Simulation summary

r²SCAN predicts that Be2HgZn2Se5 (space group R3m) (-1.5% uniaxial strain along [11-20]) has an orientationally averaged effective hole mass (harmonic average) of 0.472 m0, a strain energy of 1.237 meV per atom and a stress along the uniaxial loading direction (positive for tension) of -1.188 GPa.
r²SCAN gives Sc3GaAl3N7 (space group R3m) (+1% uniaxial strain along [1-100]) an orientationally averaged effective hole mass (harmonic average) of 0.647 m0, a strain energy of 1.094 meV per atom and a stress along the uniaxial loading direction (positive for tension) of 3.747 GPa.
BLYP gives Ca2YSbO6 (space group Fm-3m) an orientationally averaged effective hole mass (harmonic average) of 1.361 m0.
HSE gives CsMnBr3 (space group P63/mmc) (-1% biaxial strain in the (0001) plane) (remark: not the ground state; doubtful) an orientationally averaged effective hole mass (harmonic average) of 0.941 m0.
rVV10 gives C8H4N2S2 (space group P21/c) (at 4.5 GPa) an orientationally averaged effective hole mass (harmonic average) of 1.842 m0.
r²SCAN predicts that Cs2CdClI3 (space group Immm) (remark: doubtful) has an orientationally averaged effective hole mass (harmonic average) of 2.235 m0.
r²SCAN+D3(BJ) gives CH8N4O4S (space group P-1) (at 1.5 GPa) (remark: doubtful) an orientationally averaged effective hole mass (harmonic average) of 5.096 m0.
GGA-PBEsol predicts that Na2H4InO4F (space group P4/nmm) (remark: doubtful) has an orientationally averaged effective hole mass (harmonic average) of 5.124 m0.
rev-vdW-DF2 gives GeBr3 (space group R-3) an orientationally averaged effective hole mass (harmonic average) of 1.697 m0.
r²SCAN+D3(BJ)-ATM predicts that C4H8N2O2Se (space group P-1) (+1% biaxial strain in the (010) plane, other dimensions held) (remark: doubtful: the cell may not be fully relaxed) has an orientationally averaged effective hole mass (harmonic average) of 4.177 m0.
non-SCC DFTB+LJ (tight binding) gives C8H4N2 (space group P21/c) (at 3 GPa) an orientationally averaged effective hole mass (harmonic average) of 3.543 m0.
revTPSS gives K5AuCl4 (space group C2/m) an orientationally averaged effective hole mass (harmonic average) of 2.050 m0.
GGA-PBEsol predicts that SrMg2Te3 (space group P-3m1) has an orientationally averaged effective hole mass (harmonic average) of 0.280 m0, a shear modulus (VRH average) of 26.11 GPa, a Young's modulus E in the Hill approximation of 65.54 GPa, a single-crystal elastic constant C11 of 75.84 GPa and a single-crystal elastic constant C12 of 27.06 GPa.
mBEEF predicts that C6H22Br4N2Sn (space group P-1) (remark: doubtful) has an orientationally averaged effective hole mass (harmonic average) of 3.249 m0.
r²SCAN gives Sr4CaTe5 (space group R-3m) an orientationally averaged effective hole mass (harmonic average) of 0.378 m0.
r²SCAN gives CeNF (space group R-3m) (+1.8% shear strain between [1-100] and [0001]) (remark: doubtful) an orientationally averaged effective hole mass (harmonic average) of 1.444 m0.